Simulation summary

CsLiMg₃Bi₂Se (Aem2, #39), donors: 10, acceptors: 10, bias: 0.3 by HSE06 with spin-orbit coupling, on the junction's k-mesh => calculated band gap of the junction's crystal, with spin-orbit coupling 1.15 eV